Calculated properties

r2SCAN+rVV10 run on ordered Sr0.25Ca0.75Se (space group Cmmm) finished: average Bader charge of Sr = 1.48 e, average Bader charge of Ca = 1.51 e, average Bader charge of Se = -1.50 e